DFT results

formula & space group & system & functional & remark & result \\
\hline
GaAlS3 & R32 & - & hybrid DFT (HSE06) & - & lattice constant a 6.086 Å; lattice constant c 16.47 Å \\
ordered MnAlSi$_{0.25}$Ge$_{0.75}$ & #107 & - & optPBE-vdW & - & mean density of states in a window of roughly ±0.4 eV centred on E$_{F}$ 0.525 states/eV per atom; near-E$_{F}$ spin polarization -42.79 %; maximum site-projected spin moment 1.657 Bohr magnetons \\
ordered Na$_{0.8}$Li$_{0.2}$I & #166 & neutral V$_{\mathrm{I}}$ (site 1 of 3), 30-site supercell & DFT-PBEsol & - & cell spin magnetic moment 0.999 Bohr magnetons; maximum site-projected spin moment 0.034 Bohr magnetons \\
CaAuBiSe$_{3}$ & #11 & - & DFT (r2SCAN) & - & calculated band gap 0.15 eV \\
NbV$_{3}$O$_{8}$ & #8 & Fe$_{\mathrm{V}}$ (site 2 of 3), x_Fe = 11.1% & DFT (r2SCAN) & - & lattice constant a 12.22 Å; lattice parameter b 3.738 Å; lattice constant c 6.607 Å; average distance from the dopant site to its 6 nearest neighbors 2.030 Å; ΔV/V (per-atom volumes) 0.221 % \\
ScCr5 & C2/m & - & MS-PBEl & - & mean density of states in a window of roughly ±0.4 eV centred on E$_{F}$ 0.929 states/eV per atom \\
TaVGe & #129 & - & PET-OMat-S (machine-learned potential) & - & volume 15.4 A^3/atom \\
K2MnH6 & Fm-3m & Bi replacing Mn, substituted fraction x = 1/4 & DFT-PBEsol & - & maximum site-projected spin moment 2.456 Bohr magnetons \\
Mn$_{2}$SCl$_{2}$ & #12 & Cr$_{\mathrm{Mn}}$, 1/12 substitution & DD-r2SCANH & - & calculated HOMO-LUMO energy gap ΔE$_{HL}$ 2.901 eV; cell spin magnetic moment 1 Bohr magnetons; maximum site-projected spin moment 4.559 Bohr magnetons \\
FeCo$_{5}$Pt$_{6}$ & #123 & - & DFT-PBEsol & - & mean density of states in a window of roughly ±0.4 eV centred on E$_{F}$ 1.123 states/eV per atom; near-E$_{F}$ spin polarization -51.88 %; isotropic shear modulus μ (Hill approximation) 123.1 GPa; Young's modulus E in the Hill approximation 317.2 GPa; C11 478.5 GPa; C12 107.3 GPa \\
LiSnBr$_{3}$ & - & neutral V$_{\mathrm{Sn}}$ in a sheet, 20-site supercell & TASK & doubtful & CBM depth below vacuum 4.89 eV \\
YRh4Ge2 & P42/mnm & Pt substituting for Rh, 1 in 16 & PET-OMat-S (machine-learned potential) & - & substitution energy -0.13 eV \\
CuMnBiSe$_{3}$ & #11 & - & hybrid DFT (HSE06) & not the ground state & shortest nearest-neighbor distance 2.442 Å \\
Zr2TiNb2N5 & I4mm & - & DFT (r2SCAN) & doubtful & mean density of states in a window of roughly ±0.2 eV centred on E$_{F}$ 0.405 states/eV per atom \\
Y$_{2}$CN$_{2}$O$_{2}$ & #194 & Al$_{\mathrm{C}}$, 1/6 substitution & SevenNet-l3i5 (machine-learned potential) & - & substitution energy 2.88 eV \\
ordered In$_{0.25}$Ga$_{0.75}$Se$_{0.75}$S$_{0.25}$ & - & Zn$_{\mathrm{Ga}}$ (next to 1 In, 1 S and 2 Se) in a sheet, 1/12 substitution & DFT-PBEsol & - & substitution energy 0.78 eV \\
Mg$_{2}$AuGa$_{2}$ & #12 & Cu$_{\mathrm{Au}}$, 1/6 substitution & DFT-PBEsol & - & mean density of states in a window of roughly ±0.4 eV centred on E$_{F}$ 0.304 states/eV per atom \\
Hf$_{4}$SnC$_{2}$Bi & #187 & Ga$_{\mathrm{Sn}}$, 1/4 substitution & vdW-DF3-opt2 & doubtful: it includes the strain energy of another functional's geometry & substitution energy 0.03 eV \\
Nb4WSi3 & I4/mcm & (101) surface, 9.0 Å film & HISS & - & calculated band gap 0.00 eV \\
(0001)-oriented Pd$_{3}$Ag surface & #194 & d$_{slab}$ = 4.6 Å & SOGGA & - & calculated band gap 0.00 eV \\
Rb$_{2}$Zn$_{3}$O$_{4}$ & #15 & neutral V$_{\mathrm{Zn}}$ (site 2 of 2), 36-site supercell & mBEEF & - & cell spin magnetic moment 2 Bohr magnetons; maximum site-projected spin moment 0.391 Bohr magnetons \\
Pt$_{7}$Ag$_{5}$ & #10 & - & EAM (force field) & - & volume 15.3 A^3/atom \\
Ag3AsS4 & I-42m & (100) surface, 14.1 Å film & hybrid DFT (HSE06) & - & specific surface energy 0.28 J m⁻² \\
In$_{2}$SSe$_{2}$ & - & freestanding sheet & hybrid DFT (HSE06) & - & calculated largest spacing between adjacent energy levels near the Fermi level 2.450 eV; calculated HOMO-LUMO energy gap ΔE$_{HL}$ 2.450 eV \\